Computed values

Task: estimate the r2SCAN+rVV10 result for ordered Cd0.5Zn0.5Se0.75Te0.25 in Pm (remark: doubtful: it includes the strain energy of another functional's geometry).
Answer: ΔE_f -0.69 eV per atom

Q: What does DFT (r2SCAN) give for Ni2Pd4Fe3 in C2/m?
A: The ΔE_f is -0.10 eV per atom.

Q: What does DFT (LDA) give for Pb2BaBr3I3 in P-6 (remark: doubtful: it includes the strain energy of another functional's geometry)?
A: The ΔE_f is -1.50 eV per atom.

Q: What does DFT (LDA) give for Cu7Zn2 in P-62m (remark: doubtful: it includes the strain energy of another functional's geometry)?
A: The ΔE_f is -0.01 eV per atom.

Q: What does hybrid DFT (HSE06) give for MnZnCr3AlSe8 in R3m?
A: The ΔE_f is -0.94 eV per atom.

Task: estimate the DFT (LDA) result for a 2D form of SnZrS4 in P21/m (1 layer).
Answer: ΔE_f -1.04 eV per atom

Task: estimate the PET-OMat-S (machine-learned potential) result for AlAgCoTi in P4mm.
Answer: ΔE_f -0.30 eV per atom

Q: What does r2SCAN+rVV10 give for InMnGaF6 in P312 (remark: doubtful: it includes the strain energy of another functional's geometry)?
A: The ΔE_f is -2.65 eV per atom.

Q: What does r2SCAN+SOC give for Ca3Ag2Zn in P4/mmm?
A: The ΔE_f is -0.26 eV per atom.

Task: estimate the DFT (r2SCAN) result for a 2D form of ordered Sn0.5Ge0.5Bi2Te4 in P2/m (1 layer) (remark: doubtful: it includes the strain energy of another functional's geometry).
Answer: ΔE_f -0.21 eV per atom

Task: estimate the DFT-PBEsol result for Ga2AgRhLa in P4/nmm.
Answer: ΔE_f -0.61 eV per atom

Q: What does hybrid DFT (HSE06) give for Tl2MnSnTe4 in I-42m (remark: not the ground state)?
A: The ΔE_f is -0.43 eV per atom.

Q: What does optB88-vdW give for a 2D form of Nb3Se2 in I4/mmm (1 layer)?
A: The ΔE_f is -0.54 eV per atom.

Q: What does r2SCAN+SOC give for ordered Ta0.5Nb0.5P in C2 (remark: doubtful: it includes the strain energy of another functional's geometry)?
A: The ΔE_f is -1.07 eV per atom.

Task: estimate the hybrid DFT (HSE06) result for Zn2Hg3Mg2Te7 in Cm.
Answer: ΔE_f -0.58 eV per atom

Task: estimate the rev-vdW-DF2 result for Ru5Ta2W in Fmm2 (remark: doubtful: it includes the strain energy of another functional's geometry).
Answer: ΔE_f -0.14 eV per atom

Task: estimate the SevenNet-l3i5 (machine-learned potential) result for Ni2PdCo2 in R3m.
Answer: ΔE_f 0.08 eV per atom

Q: What does DFT (r2SCAN) give for Zr4HfCN4 in Imm2?
A: The ΔE_f is -1.79 eV per atom.

Task: estimate the BEEF-vdW result for Mo3NbS4Se4 in Cm (remark: doubtful: it includes the strain energy of another functional's geometry).
Answer: ΔE_f -0.80 eV per atom

Q: What does hybrid DFT (HSE06) give for Zn2SrK2SeS3 in Cm?
A: The ΔE_f is -1.35 eV per atom.

Task: estimate the mBEEF result for chalcopyrite MgGeSb2 (remark: doubtful: it includes the strain energy of another functional's geometry).
Answer: ΔE_f -0.12 eV per atom

Task: estimate the vdW-DF2 result for IrLi2I3Br3 in P1.
Answer: ΔE_f -1.09 eV per atom

Q: What does MACE-MPA-0 (machine-learned potential) give for CoZrGe in Pnma?
A: The ΔE_f is -0.72 eV per atom.

Task: estimate the MACE-MPA-0 (machine-learned potential) result for Al2CaB2O7 in R-3c.
Answer: ΔE_f -3.03 eV per atom

Q: What does r2SCAN+rVV10+SOC give for a 2D form of ThLi2Br6 in P-31m (1 layer)?
A: The ΔE_f is -2.01 eV per atom.

Q: What does PET-OMAD-S (machine-learned potential) give for HfTi2CN2 in P-3m1?
A: The ΔE_f is -1.63 eV per atom.

Task: estimate the r2SCAN+rVV10 result for YSc3Ni4 in R-3m (remark: doubtful: it includes the strain energy of another functional's geometry).
Answer: ΔE_f -0.42 eV per atom

Q: What does MS1 give for barium nitride hydride in P-3m1?
A: The ΔE_f is -0.62 eV per atom.

Task: estimate the optB88-vdW result for Ag2Ba4N in P21/m (remark: doubtful: it includes the strain energy of another functional's geometry).
Answer: ΔE_f -0.39 eV per atom

Q: What does DFT (LDA) give for Zr4TeSSe6 in Pm (remark: doubtful: it includes the strain energy of another functional's geometry)?
A: The ΔE_f is -1.30 eV per atom.

Q: What does hybrid DFT (HSE06) give for Ag4ScY in P4/mmm (remark: doubtful: it includes the strain energy of another functional's geometry)?
A: The ΔE_f is -0.31 eV per atom.

Task: estimate the DFT-PBEsol result for ordered MgGe0.5Si0.5N2 in Pmn21.
Answer: ΔE_f -0.92 eV per atom